Simulation summary

perovskite potassium nickel trifluoride was studied in DFT (LDA), where its maximum local spin moment equals 1.477 Bohr magnetons. As measured, it has an ordered moment of 2.2 μB (perovskite, for Ni).
A neutral Cl vacancy in vacancy-ordered double perovskite Cs2SnCl6 [Fm-3m] (36-atom cell) was studied in AM05, where its maximum local spin moment equals 0.355 Bohr magnetons.